r2SCAN predicts that an H atom (of a hydroxyl; nearest O at 0.972 and 2.24 Å; its O has Ga at 1.88 Å (which has 4 O), Zn at 2.17 Å (4 O)) at interstitial H (charge +1; as a hydroxyl; nearest metals Ga at 2.4 Å, Zn at 2.7 Å, Zn at 2.9 Å, Zn at 2.9 Å and Ga at 3.1 Å) in InGaZnO₄ (amorphous, low density, 5.24 g/cm³) (remark: such values missed their lab check, which had only other elements; a learned potential made the glass) has a ²H quadrupole coupling constant C_Q of 0.279 MHz and an EFG asymmetry parameter η of 0.07.